Relaxed structures from a DFT study of Mn substituting for Ti at the coincidence interface of C54 TiSi2(001) with Ta-terminated WC-type TaN(0001)

They can include metastable forms and reference structures, such as a clean host or a free molecule. Learned potentials proposed many of the starting structures, and made any amorphous part.

A periodic cell (MnN57Si84Ta76Ti41, net moment 2.6 μB), relaxed in r2SCAN with the first 59 atoms held:
259
Lattice="11.873 4.1324 0 2.3153 12.3972 0 0.4343 0.3208 24.1686" pbc="T T T"
Si 9.677 5.184 0.043
Si 1.862 6.778 0.019
Si 11.534 9.243 0.044
Si 6.886 9.517 0.03
Si 9.254 13.651 0
Si 4.654 2.365 0.056
Si 4.646 5.151 0.074
Si 6.914 6.719 0.055
Si 11.966 6.687 0.053
Ti 7.105 4.066 0.214
Ti 4.449 7.797 0.209
Si 2.211 9.549 0.192
Ti 6.93 12.13 0.25
Si 11.642 14.684 0.176
Ti 2.358 3.856 0.275
Ti 9.185 8.05 0.252
Ti 11.47 12.011 0.262
Ti 2.332 12.211 0.251
Si 2.337 1.17 0.476
Si 9.191 10.695 0.472
N 4.454 2.196 20.539
N 1.575 2.393 20.547
N 8.96 4.377 20.502
N 6.085 4.59 20.497
N 3.201 4.788 20.518
N 10.556 6.762 20.51
N 7.686 6.989 20.485
N 4.837 7.207 20.481
N 1.982 7.398 20.511
N 12.201 9.172 20.499
N 9.325 9.377 20.541
N 6.466 9.595 20.469
N 3.54 9.807 20.475
N 8.063 11.978 20.526
N 5.159 12.203 20.525
N 12.563 14.166 20.527
N 9.671 14.342 20.477
N 14.159 16.542 20.509
N 10.945 11.767 20.552
Ta 7.452 3.585 21.884
Ta 4.952 8.907 21.865
Ta 6.556 11.261 21.943
Ta 8.157 13.649 21.947
Ta 4.6 3.892 22.011
Ta 1.677 4.059 21.974
Ta 11.893 5.793 21.985
Ta 8.993 6.063 21.969
Ta 6.201 6.26 21.992
Ta 3.402 6.442 21.974
Ta 10.73 8.451 21.969
Ta 7.803 8.623 21.984
Ta 2.095 9.028 22.011
Ta 12.369 10.837 21.98
Ta 3.634 11.432 21.972
Ta 11.091 13.462 21.982
Ta 12.641 15.888 22.016
Ta 2.965 1.464 22.104
Ta 9.436 11.041 22.095
Si 5.025 10.939 24.163
Ti 3.354 5.925 2.224
Ti 8.178 5.932 2.213
Si 8.244 3.19 2.309
Si 5.743 4.526 2.292
Si 10.534 4.51 2.311
Si 0.968 4.554 2.296
Si 5.787 7.329 2.293
Si 10.56 7.308 2.269
Si 3.286 8.661 2.305
Ti 5.715 10.056 2.288
Si 12.853 11.479 2.327
Ti 8.125 14.204 2.314
Ti 1.02 1.826 2.398
Si 3.48 3.163 2.393
Si 8.047 8.704 2.36
Ti 10.506 10.036 2.394
Si 3.414 11.457 2.388
Si 8.095 11.477 2.424
Si 5.756 12.793 2.43
Si 10.428 12.803 2.405
Ti 12.86 14.195 2.375
Si 8.103 4.554 4.44
Ti 10.523 5.931 4.436
Si 3.401 7.298 4.445
Si 8.173 7.3 4.424
Si 5.681 8.65 4.434
Si 0.997 0.406 4.487
Ti 3.4 1.808 4.532
Si 1.054 3.225 4.507
Si 5.818 3.212 4.482
Si 3.338 4.557 4.468
Ti 5.753 5.923 4.453
Si 10.46 8.635 4.486
Ti 3.345 10.039 4.474
Ti 8.095 10.054 4.497
Ti 12.864 10.058 4.471
Si 5.746 11.42 4.485
Si 10.496 11.45 4.498
Si 8.06 12.836 4.512
Si 12.823 12.801 4.487
Ti 10.466 14.225 4.49
Si 12.868 15.593 4.486
Ti 6.922 7.98 6.549
Si 6.915 2.499 6.645
Ti 4.564 3.863 6.635
Ti 9.337 3.866 6.619
Si 6.981 5.238 6.62
Si 11.737 5.294 6.585
Si 4.501 6.581 6.603
Si 9.272 6.57 6.564
Ti 2.166 7.977 6.611
Ti 11.676 8.004 6.633
Si 4.579 9.358 6.584
Si 9.326 9.38 6.587
Si 2.133 10.741 6.59
Si 11.644 10.737 6.597
Si 6.886 10.765 6.595
Ti 4.538 12.135 6.586
Ti 9.29 12.152 6.614
Si 11.69 13.515 6.591
Si 2.15 2.502 6.656
Si 2.218 5.255 6.651
Si 6.957 13.539 6.651
Si 6.877 9.387 8.645
Si 2.272 1.094 8.715
Si 6.853 6.634 8.696
Ti 9.318 7.961 8.676
Si 2.219 9.41 8.735
Si 4.519 10.723 8.674
Si 9.22 10.723 8.683
Ti 11.633 12.134 8.712
Ti 14.019 16.294 8.68
Si 4.537 2.47 8.806
Si 9.369 5.237 8.782
Si 4.604 5.268 8.779
Si 2.063 6.631 8.801
Si 11.656 6.616 8.785
Ti 4.507 7.982 8.775
Si 11.66 9.425 8.759
Ti 6.909 12.124 8.79
Si 9.358 13.54 8.769
Si 11.651 14.832 8.754
Ti 2.153 3.878 8.871
Ti 7.004 3.863 8.869
Si 7.997 8.627 10.588
Si 3.326 11.401 10.657
Mn 12.991 14.284 10.729
Ti 1.142 1.755 10.816
Ti 8.002 5.966 10.807
Ti 10.278 9.939 10.822
Ti 5.726 10.055 10.828
Ti 3.275 5.773 10.864
Si 12.79 11.775 10.946
Si 10.277 12.58 10.904
Ti 8.191 14.364 10.874
Si 3.412 3.115 11.013
Si 5.734 4.629 11.015
Si 10.691 4.69 11.002
Si 10.33 7.207 11.029
Si 5.698 7.439 11.024
Si 3.408 8.614 11.026
Si 5.73 12.674 11.028
Si 10.85 15.427 11.023
Si 12.554 8.843 11.056
Si 8.015 11.508 11.083
Ta 7.822 8.648 13.137
Ta 2.989 1.507 13.236
Ta 7.388 3.66 13.246
Ta 4.59 3.864 13.25
Ta 6.192 6.224 13.241
Ta 2.026 9.053 13.225
Ta 12.362 10.752 13.231
Ta 3.705 11.489 13.172
Ta 11.037 13.48 13.189
Ta 12.625 15.79 13.225
Ta 1.781 4.046 13.274
Ta 11.934 5.799 13.281
Ta 9.121 6.052 13.263
Ta 10.753 8.442 13.272
Ta 4.929 8.868 13.283
Ta 9.472 11.06 13.273
Ta 6.547 11.254 13.304
Ta 3.332 6.508 13.373
Ta 8.157 13.586 13.363
N 1.59 2.397 14.734
N 8.955 4.36 14.708
N 6.078 4.589 14.742
N 10.587 6.778 14.746
N 7.714 6.982 14.685
N 12.239 9.131 14.741
N 9.331 9.373 14.694
N 6.448 9.583 14.708
N 3.548 9.814 14.707
N 10.953 11.767 14.703
N 5.164 12.208 14.717
N 12.553 14.148 14.707
N 9.673 14.373 14.722
N 14.156 16.534 14.697
N 4.476 2.193 14.75
N 3.223 4.811 14.761
N 4.848 7.198 14.758
N 1.929 7.42 14.751
N 8.062 11.948 14.773
Ta 7.83 8.645 16.14
Ta 3.669 11.474 16.147
Ta 2.971 1.464 16.176
Ta 7.473 3.64 16.157
Ta 4.59 3.857 16.181
Ta 1.714 4.07 16.181
Ta 11.964 5.814 16.17
Ta 9.087 6.036 16.157
Ta 6.214 6.257 16.162
Ta 3.329 6.472 16.191
Ta 10.707 8.427 16.17
Ta 4.945 8.867 16.16
Ta 2.06 9.084 16.159
Ta 12.321 10.82 16.169
Ta 9.444 11.03 16.174
Ta 6.557 11.251 16.174
Ta 11.055 13.425 16.153
Ta 8.172 13.641 16.187
Ta 12.662 15.822 16.151
N 4.467 2.188 17.634
N 1.59 2.404 17.633
N 8.971 4.366 17.607
N 6.089 4.584 17.615
N 3.209 4.797 17.632
N 10.584 6.76 17.619
N 7.708 6.982 17.608
N 4.831 7.197 17.614
N 1.944 7.416 17.623
N 12.204 9.152 17.624
N 9.324 9.372 17.618
N 6.448 9.589 17.606
N 3.554 9.812 17.604
N 10.941 11.761 17.621
N 8.061 11.974 17.628
N 5.168 12.201 17.621
N 12.551 14.155 17.611
N 9.675 14.366 17.616
N 14.161 16.545 17.612
Ta 4.943 8.868 19.044
Ta 2.966 1.466 19.099
Ta 7.469 3.638 19.053
Ta 4.586 3.854 19.081
Ta 1.705 4.074 19.083
Ta 11.957 5.817 19.078
Ta 9.083 6.036 19.063
Ta 6.204 6.253 19.058
Ta 3.329 6.465 19.074
Ta 10.7 8.432 19.075
Ta 7.827 8.653 19.058
Ta 2.059 9.082 19.069
Ta 12.322 10.821 19.077
Ta 9.445 11.037 19.094
Ta 6.557 11.259 19.067
Ta 3.669 11.476 19.063
Ta 11.056 13.424 19.071
Ta 8.17 13.642 19.075
Ta 12.663 15.82 19.069

A periodic cell (MnN57Si84Ta76Ti41, net moment 0.6 μB), relaxed in r2SCAN with the first 59 atoms held:
259
Lattice="11.873 4.1324 0 2.3153 12.3972 0 0.4343 0.3208 24.1686" pbc="T T T"
Si 9.677 5.184 0.043
Si 1.862 6.778 0.019
Si 11.534 9.243 0.044
Si 6.886 9.517 0.03
Si 9.254 13.651 0
Si 4.654 2.365 0.056
Si 4.646 5.151 0.074
Si 6.914 6.719 0.055
Si 11.966 6.687 0.053
Ti 7.105 4.066 0.214
Ti 4.449 7.797 0.209
Si 2.211 9.549 0.192
Ti 6.93 12.13 0.25
Si 11.642 14.684 0.176
Ti 2.358 3.856 0.275
Ti 9.185 8.05 0.252
Ti 11.47 12.011 0.262
Ti 2.332 12.211 0.251
Si 2.337 1.17 0.476
Si 9.191 10.695 0.472
N 4.454 2.196 20.539
N 1.575 2.393 20.547
N 8.96 4.377 20.502
N 6.085 4.59 20.497
N 3.201 4.788 20.518
N 10.556 6.762 20.51
N 7.686 6.989 20.485
N 4.837 7.207 20.481
N 1.982 7.398 20.511
N 12.201 9.172 20.499
N 9.325 9.377 20.541
N 6.466 9.595 20.469
N 3.54 9.807 20.475
N 8.063 11.978 20.526
N 5.159 12.203 20.525
N 12.563 14.166 20.527
N 9.671 14.342 20.477
N 14.159 16.542 20.509
N 10.945 11.767 20.552
Ta 7.452 3.585 21.884
Ta 4.952 8.907 21.865
Ta 6.556 11.261 21.943
Ta 8.157 13.649 21.947
Ta 4.6 3.892 22.011
Ta 1.677 4.059 21.974
Ta 11.893 5.793 21.985
Ta 8.993 6.063 21.969
Ta 6.201 6.26 21.992
Ta 3.402 6.442 21.974
Ta 10.73 8.451 21.969
Ta 7.803 8.623 21.984
Ta 2.095 9.028 22.011
Ta 12.369 10.837 21.98
Ta 3.634 11.432 21.972
Ta 11.091 13.462 21.982
Ta 12.641 15.888 22.016
Ta 2.965 1.464 22.104
Ta 9.436 11.041 22.095
Si 5.025 10.939 24.163
Ti 3.366 5.927 2.223
Ti 8.191 5.939 2.214
Si 8.26 3.195 2.307
Si 5.758 4.529 2.296
Si 10.549 4.517 2.313
Si 0.981 4.56 2.3
Si 5.801 7.333 2.29
Si 10.574 7.314 2.268
Si 3.3 8.665 2.304
Ti 5.732 10.061 2.289
Si 12.866 11.485 2.324
Ti 8.141 14.207 2.315
Ti 1.034 1.834 2.399
Si 3.497 3.166 2.387
Si 8.064 8.71 2.368
Ti 10.519 10.041 2.396
Si 3.432 11.463 2.379
Si 8.108 11.483 2.427
Si 5.769 12.798 2.432
Si 10.443 12.808 2.412
Ti 12.876 14.201 2.373
Si 8.142 4.561 4.438
Ti 10.562 5.936 4.438
Si 3.445 7.302 4.435
Si 8.211 7.306 4.43
Si 5.726 8.653 4.435
Si 1.036 0.411 4.483
Ti 3.441 1.813 4.531
Si 1.093 3.231 4.508
Si 5.862 3.215 4.484
Si 3.382 4.559 4.464
Ti 5.793 5.929 4.453
Si 10.496 8.639 4.493
Ti 3.389 10.043 4.465
Ti 8.139 10.058 4.507
Ti 12.904 10.066 4.47
Si 5.793 11.423 4.488
Si 10.536 11.459 4.501
Si 8.105 12.84 4.52
Si 12.863 12.811 4.486
Ti 10.507 14.231 4.492
Si 12.906 15.594 4.48
Ti 4.615 3.871 6.632
Ti 9.377 3.871 6.611
Si 2.267 5.242 6.637
Si 7.029 5.246 6.618
Si 11.783 5.295 6.578
Si 4.548 6.591 6.604
Si 9.321 6.573 6.574
Ti 2.22 7.972 6.593
Ti 6.974 7.995 6.559
Ti 11.718 8.008 6.641
Si 4.626 9.359 6.571
Si 9.384 9.39 6.607
Si 2.19 10.747 6.575
Si 11.69 10.744 6.601
Si 6.933 10.761 6.615
Ti 4.588 12.147 6.581
Ti 9.344 12.15 6.631
Si 7.001 13.545 6.648
Si 11.739 13.52 6.593
Si 2.197 2.507 6.657
Si 6.96 2.487 6.654
Si 4.644 10.726 8.647
Si 2.34 1.101 8.721
Si 6.925 6.639 8.69
Ti 9.371 7.963 8.692
Si 2.286 9.404 8.671
Si 7.015 9.388 8.691
Ti 11.758 12.133 8.721
Si 11.709 14.853 8.748
Ti 14.068 16.293 8.672
Si 4.609 2.477 8.805
Si 9.42 5.239 8.787
Si 4.675 5.276 8.77
Si 2.164 6.591 8.767
Si 11.706 6.615 8.782
Ti 4.609 8.005 8.777
Si 11.737 9.437 8.763
Si 9.282 10.729 8.754
Ti 6.998 12.145 8.787
Si 9.444 13.508 8.802
Ti 2.197 3.88 8.875
Ti 7.044 3.868 8.856
Si 3.51 11.496 10.586
Si 8.246 8.767 10.698
Mn 10.403 10.004 10.713
Ti 1.192 1.803 10.817
Ti 8.054 6.039 10.808
Ti 5.803 10.081 10.829
Ti 13.059 14.285 10.809
Ti 3.387 5.776 10.86
Si 13.122 11.662 10.921
Si 10.569 12.504 10.94
Ti 8.283 14.387 10.873
Si 3.472 3.11 11.004
Si 8.524 3.116 11.03
Si 5.799 4.637 11.022
Si 10.82 4.595 11.023
Si 10.449 7.103 11.015
Si 5.777 7.485 11.029
Si 12.518 8.876 11.045
Si 5.811 12.712 11.025
Si 3.483 8.659 11.065
Si 8.085 11.589 11.053
Ta 3.661 11.469 13.131
Ta 2.981 1.504 13.236
Ta 4.585 3.871 13.247
Ta 6.177 6.224 13.239
Ta 10.72 8.458 13.229
Ta 7.764 8.619 13.185
Ta 12.314 10.783 13.207
Ta 9.475 11.044 13.219
Ta 11.014 13.501 13.226
Ta 7.381 3.67 13.265
Ta 1.763 4.052 13.256
Ta 11.931 5.806 13.274
Ta 9.113 6.054 13.271
Ta 4.932 8.868 13.293
Ta 2.015 9.049 13.268
Ta 6.539 11.254 13.297
Ta 12.595 15.799 13.258
Ta 3.302 6.515 13.364
Ta 8.145 13.581 13.361
N 4.465 2.197 14.746
N 1.579 2.403 14.725
N 8.937 4.369 14.728
N 6.064 4.593 14.747
N 10.578 6.786 14.733
N 7.698 6.976 14.701
N 12.22 9.137 14.711
N 9.312 9.371 14.687
N 6.432 9.59 14.724
N 3.538 9.816 14.71
N 10.929 11.772 14.7
N 5.151 12.204 14.704
N 12.539 14.15 14.728
N 9.65 14.379 14.738
N 14.147 16.537 14.694
N 3.205 4.812 14.751
N 4.828 7.193 14.756
N 1.907 7.415 14.757
N 8.056 11.947 14.761
Ta 7.82 8.647 16.146
Ta 3.66 11.476 16.142
Ta 2.961 1.466 16.171
Ta 7.46 3.643 16.166
Ta 4.576 3.858 16.18
Ta 1.701 4.073 16.17
Ta 11.955 5.818 16.164
Ta 9.078 6.04 16.161
Ta 6.2 6.258 16.166
Ta 3.314 6.471 16.188
Ta 10.697 8.43 16.156
Ta 4.932 8.868 16.164
Ta 2.046 9.084 16.168
Ta 12.305 10.82 16.162
Ta 9.432 11.031 16.163
Ta 6.547 11.254 16.17
Ta 11.041 13.426 16.163
Ta 8.16 13.642 16.187
Ta 12.653 15.824 16.161
N 4.458 2.19 17.633
N 1.583 2.406 17.627
N 8.963 4.369 17.613
N 6.079 4.585 17.618
N 3.199 4.798 17.629
N 10.578 6.764 17.615
N 7.701 6.983 17.61
N 4.821 7.197 17.615
N 1.934 7.414 17.624
N 12.195 9.153 17.618
N 9.318 9.374 17.614
N 6.44 9.591 17.607
N 3.548 9.814 17.606
N 10.931 11.759 17.62
N 8.054 11.974 17.625
N 5.16 12.202 17.617
N 12.543 14.156 17.619
N 9.665 14.367 17.621
N 14.156 16.547 17.612
Ta 4.939 8.868 19.044
Ta 2.961 1.466 19.097
Ta 7.465 3.639 19.056
Ta 4.58 3.855 19.081
Ta 1.7 4.074 19.08
Ta 11.954 5.819 19.076
Ta 9.08 6.038 19.064
Ta 6.199 6.253 19.06
Ta 3.324 6.465 19.073
Ta 10.697 8.433 19.071
Ta 7.824 8.654 19.058
Ta 2.056 9.082 19.071
Ta 12.317 10.82 19.075
Ta 9.441 11.037 19.092
Ta 6.553 11.26 19.066
Ta 3.666 11.477 19.062
Ta 11.052 13.423 19.073
Ta 8.165 13.642 19.075
Ta 12.66 15.821 19.072

A periodic cell (MnN57Si84Ta76Ti41, net moment 1 μB), relaxed in r2SCAN with the first 59 atoms held:
259
Lattice="11.873 4.1324 0 2.3153 12.3972 0 0.4343 0.3208 24.1686" pbc="T T T"
Si 9.677 5.184 0.043
Si 1.862 6.778 0.019
Si 11.534 9.243 0.044
Si 6.886 9.517 0.03
Si 9.254 13.651 0
Si 4.654 2.365 0.056
Si 4.646 5.151 0.074
Si 6.914 6.719 0.055
Si 11.966 6.687 0.053
Ti 7.105 4.066 0.214
Ti 4.449 7.797 0.209
Si 2.211 9.549 0.192
Ti 6.93 12.13 0.25
Si 11.642 14.684 0.176
Ti 2.358 3.856 0.275
Ti 9.185 8.05 0.252
Ti 11.47 12.011 0.262
Ti 2.332 12.211 0.251
Si 2.337 1.17 0.476
Si 9.191 10.695 0.472
N 4.454 2.196 20.539
N 1.575 2.393 20.547
N 8.96 4.377 20.502
N 6.085 4.59 20.497
N 3.201 4.788 20.518
N 10.556 6.762 20.51
N 7.686 6.989 20.485
N 4.837 7.207 20.481
N 1.982 7.398 20.511
N 12.201 9.172 20.499
N 9.325 9.377 20.541
N 6.466 9.595 20.469
N 3.54 9.807 20.475
N 8.063 11.978 20.526
N 5.159 12.203 20.525
N 12.563 14.166 20.527
N 9.671 14.342 20.477
N 14.159 16.542 20.509
N 10.945 11.767 20.552
Ta 7.452 3.585 21.884
Ta 4.952 8.907 21.865
Ta 6.556 11.261 21.943
Ta 8.157 13.649 21.947
Ta 4.6 3.892 22.011
Ta 1.677 4.059 21.974
Ta 11.893 5.793 21.985
Ta 8.993 6.063 21.969
Ta 6.201 6.26 21.992
Ta 3.402 6.442 21.974
Ta 10.73 8.451 21.969
Ta 7.803 8.623 21.984
Ta 2.095 9.028 22.011
Ta 12.369 10.837 21.98
Ta 3.634 11.432 21.972
Ta 11.091 13.462 21.982
Ta 12.641 15.888 22.016
Ta 2.965 1.464 22.104
Ta 9.436 11.041 22.095
Si 5.025 10.939 24.163
Ti 3.362 5.928 2.223
Ti 8.186 5.937 2.214
Si 8.255 3.195 2.308
Si 5.753 4.53 2.292
Si 10.545 4.516 2.314
Si 0.977 4.56 2.299
Si 5.796 7.332 2.289
Si 10.568 7.311 2.269
Si 3.294 8.666 2.303
Ti 5.726 10.06 2.287
Si 12.861 11.486 2.325
Ti 8.135 14.208 2.312
Ti 1.029 1.832 2.399
Si 3.49 3.166 2.389
Si 8.057 8.706 2.362
Ti 10.515 10.039 2.394
Si 3.426 11.464 2.383
Si 8.104 11.484 2.422
Si 5.765 12.798 2.429
Si 10.437 12.806 2.406
Ti 12.87 14.201 2.375
Si 8.129 4.557 4.44
Ti 5.78 5.928 4.45
Ti 10.547 5.937 4.442
Si 3.428 7.303 4.435
Si 8.201 7.309 4.428
Si 5.713 8.652 4.432
Si 1.018 0.411 4.486
Ti 3.425 1.812 4.53
Si 1.077 3.231 4.509
Si 5.845 3.216 4.478
Si 3.364 4.56 4.464
Si 10.488 8.639 4.489
Ti 3.371 10.044 4.466
Ti 8.122 10.058 4.493
Ti 12.891 10.065 4.47
Si 5.774 11.422 4.482
Si 10.524 11.455 4.497
Si 8.089 12.841 4.51
Si 12.847 12.81 4.488
Ti 10.494 14.23 4.486
Si 12.889 15.597 4.49
Si 6.946 2.498 6.635
Ti 4.596 3.865 6.627
Ti 9.358 3.883 6.628
Si 2.253 5.244 6.643
Si 7.013 5.254 6.617
Si 11.771 5.301 6.593
Si 4.528 6.581 6.601
Si 9.297 6.571 6.579
Ti 2.2 7.973 6.599
Ti 6.957 7.987 6.559
Ti 11.702 8.006 6.645
Si 4.604 9.345 6.56
Si 9.362 9.395 6.583
Si 2.171 10.748 6.585
Si 11.676 10.746 6.602
Si 6.924 10.769 6.593
Ti 4.576 12.146 6.578
Ti 9.323 12.161 6.615
Si 6.984 13.542 6.646
Si 11.721 13.532 6.593
Si 2.175 2.505 6.654
Si 4.622 10.704 8.629
Si 2.334 1.1 8.71
Si 6.88 6.63 8.722
Ti 9.358 7.976 8.674
Si 2.258 9.402 8.689
Si 6.956 9.392 8.655
Si 9.274 10.738 8.683
Ti 11.718 12.145 8.712
Ti 14.051 16.297 8.687
Si 4.604 2.468 8.805
Ti 7.012 3.888 8.83
Si 4.661 5.273 8.763
Si 2.135 6.605 8.786
Si 11.669 6.612 8.812
Ti 4.568 7.988 8.767
Si 11.703 9.436 8.771
Ti 6.97 12.131 8.787
Si 9.406 13.538 8.772
Si 11.676 14.869 8.768
Ti 2.197 3.873 8.872
Si 9.411 5.254 8.856
Si 8.024 8.545 10.614
Si 3.531 11.458 10.573
Mn 8.008 6.051 10.727
Ti 1.227 1.805 10.821
Ti 10.281 9.932 10.827
Ti 5.794 10.057 10.822
Ti 13.026 14.297 10.819
Ti 3.369 5.773 10.867
Si 12.954 11.646 10.915
Si 10.498 12.626 10.901
Ti 8.337 14.46 10.868
Si 3.502 3.114 11.004
Si 8.573 3.349 11.026
Si 5.846 4.703 11.014
Si 10.288 7.178 11.02
Si 5.696 7.434 11.006
Si 3.428 8.654 11.046
Si 5.796 12.69 11.045
Si 10.991 4.529 11.077
Si 12.576 8.855 11.065
Si 8.095 11.65 11.102
Ta 3.655 11.47 13.127
Ta 2.978 1.508 13.244
Ta 4.599 3.881 13.243
Ta 9.076 6.036 13.211
Ta 6.186 6.241 13.231
Ta 7.823 8.67 13.152
Ta 12.339 10.762 13.236
Ta 11.023 13.486 13.229
Ta 7.388 3.662 13.268
Ta 1.781 4.043 13.274
Ta 11.922 5.801 13.269
Ta 10.742 8.437 13.256
Ta 4.937 8.864 13.28
Ta 2.017 9.033 13.262
Ta 9.47 11.067 13.27
Ta 6.534 11.258 13.302
Ta 8.146 13.59 13.348
Ta 12.592 15.789 13.272
Ta 3.316 6.506 13.377
N 4.465 2.199 14.745
N 1.578 2.395 14.73
N 8.938 4.37 14.724
N 6.067 4.595 14.744
N 10.564 6.769 14.724
N 7.71 6.984 14.681
N 12.232 9.13 14.735
N 9.326 9.375 14.691
N 6.444 9.587 14.71
N 3.544 9.811 14.704
N 10.945 11.768 14.719
N 5.148 12.204 14.703
N 12.543 14.144 14.733
N 9.653 14.379 14.734
N 14.148 16.532 14.697
N 3.217 4.808 14.76
N 4.841 7.198 14.754
N 1.918 7.41 14.767
N 8.055 11.954 14.766
Ta 9.079 6.038 16.149
Ta 7.825 8.646 16.139
Ta 3.663 11.473 16.141
Ta 2.963 1.464 16.173
Ta 7.464 3.643 16.166
Ta 4.581 3.857 16.18
Ta 1.706 4.069 16.179
Ta 11.955 5.813 16.163
Ta 6.208 6.259 16.16
Ta 3.322 6.47 16.192
Ta 10.7 8.424 16.162
Ta 4.939 8.867 16.159
Ta 2.053 9.083 16.169
Ta 12.313 10.817 16.174
Ta 9.437 11.032 16.174
Ta 6.55 11.253 16.169
Ta 11.046 13.426 16.167
Ta 8.163 13.644 16.186
Ta 12.655 15.822 16.164
N 4.461 2.189 17.633
N 1.584 2.403 17.63
N 8.965 4.37 17.611
N 6.083 4.586 17.617
N 3.203 4.797 17.632
N 10.578 6.76 17.614
N 7.704 6.983 17.605
N 4.827 7.197 17.614
N 1.939 7.413 17.628
N 12.198 9.15 17.624
N 9.32 9.371 17.616
N 6.444 9.59 17.605
N 3.552 9.812 17.605
N 10.934 11.76 17.626
N 8.055 11.975 17.626
N 5.162 12.201 17.617
N 12.547 14.154 17.62
N 9.667 14.367 17.622
N 14.158 16.546 17.612
Ta 4.941 8.868 19.043
Ta 2.962 1.465 19.097
Ta 7.466 3.639 19.055
Ta 4.582 3.854 19.081
Ta 1.702 4.073 19.083
Ta 11.954 5.817 19.076
Ta 9.081 6.038 19.062
Ta 6.202 6.253 19.058
Ta 3.326 6.465 19.074
Ta 10.697 8.431 19.073
Ta 7.825 8.653 19.057
Ta 2.058 9.082 19.072
Ta 12.319 10.82 19.079
Ta 9.442 11.037 19.095
Ta 6.554 11.259 19.066
Ta 3.667 11.477 19.061
Ta 11.053 13.423 19.075
Ta 8.166 13.642 19.075
Ta 12.661 15.821 19.072
